First-principles data

compound; case; functional; remark; result
amorphous Si3N4 with 4.3 NH2 and 4.3 NH per 100 Å² of surface; "reaction [C2H3O2]* + MoCp2H2 → H* + [C2H3O2]MoH(C5H5)2 (MoCp2H2 = bis(cyclopentadienyl)dihydridomolybdenum) at a full inhibitor layer of acetic acid (bound by AcOH + NH2* → C2H3O2* + NH3; 4.3 per nm²), supercell area of 1.16 nm²"; r²SCAN+rVV10; "one patch of a glass that a learned potential made; the slab has a lower form"; "reacting Mo-O distance at the transition state 2.75 Å; reacting H-Si distance at the transition state 1.52 Å; reacting Mo-H distance at the transition state 2.44 Å; reacting O-Si distance at the transition state 2.04 Å"
bare (111) face of rhodium; "reaction MoO2Cl2 → MoOCl2* + O* at a full inhibitor layer of butanethiol (bound by BuSH → C4H9S* + ½ H2; 7.0 per nm²), less one molecule per cell,, supercell area of 0.99 nm²"; r²SCAN+rVV10; "an unconfirmed saddle; r2SCAN+rVV10's magnetism here may be an artefact; the reference layer relaxed to a lower form"; "reacting Mo-O distance at the transition state 2.38 Å; reacting Mo-Rh distance at the transition state 2.95 Å; reacting O-Rh distance at the transition state 2.01 Å"
amorphous SiO2 surface bearing 4.1 OH groups per nm²; "reaction [C7H5O2]* + MoCl5 → Cl* + [C7H5O2]MoCl4 at a full inhibitor layer of benzoic acid (bound by PhCOOH + OH* → C7H5O2* + H2O; 3.4 per nm²), less one molecule per cell,, supercell area of 1.45 nm²"; r²SCAN+rVV10; "one patch of a glass that a learned potential made; the slab has a lower form"; "reacting Mo-O distance at the transition state 2.12 Å; reacting Cl-Si distance at the transition state 2.38 Å; reacting Mo-Cl distance at the transition state 2.44 Å; reacting O-Si distance at the transition state 1.85 Å"
amorphous Al2O3 surface bearing 7.2 OH groups per nm²; "reaction MoCl5 → MoCl4* + Cl* at a full inhibitor layer of FC6H4NH2 (bound by FC6H4NH2 + OH* → C6H5NF* + H2O; 3.6 per nm²), less one molecule per cell,, supercell area of 1.11 nm²"; r²SCAN+rVV10; "an unconfirmed saddle; one patch of a glass that a learned potential made; the slab has a lower form"; "reacting Mo-O distance at the transition state 2.21 Å; reacting Cl-Al distance at the transition state 2.24 Å; reacting Mo-Cl distance at the transition state 3.22 Å; reacting O-Al distance at the transition state 1.90 Å"